Simulation summary

At the PBEsol+DMFT level, DyRu2Si2 (space group Fmmm) shows a largest lasting moment of a d shell in the paramagnet of 0.054 μB, a largest instantaneous moment of a d shell of 1.423 μB and a mass enhancement of the quasiparticles of 1.075. According to PBEsol, Tl2ZrCl4Br2 (space group C2/m) has a mean electron mass of 1.74 m_e. According to r2SCAN, Pd2Cd5In (space group P3m1) has a volume of 20.2 Å³/atom. At the PBEsol+D3(BJ) level, the (001) surface of CuP2 (space group P21/c) (13.7 Å film) shows an ionization energy of 5.28 eV.